LAK on r2SCAN geometries gives an O atom (neighbours Ga at 1.86 Å (which has 3 O), Zn at 2.06 Å (5 O), Zn at 2.16 Å (4 O), In at 2.19 Å (5 O); 2.7 Å from the defect) at interstitial H (charge -1; as H on metal; nearest metals Ga at 1.6 Å, Ga at 2.5 Å, In at 2.7 Å, Ga at 3.2 Å and Ga at 3.8 Å) in low-density a-InGaZnO₄ (ρ = 5.24 g/cm³) (remark: such values missed their lab check; a learned potential made the glass; usually not the lowest form at this charge) a quadrupole coupling C_Q of ¹⁷O of 4.46 MHz and a field-gradient asymmetry η of 0.44.